[BEEF-vdW] La4SnGe3 (Cm) (remark: doubtful: it includes the strain energy of another functional's geometry): mixing energy relative to LaSn and LaGe in the Cmcm structure = 20.84 meV atom⁻¹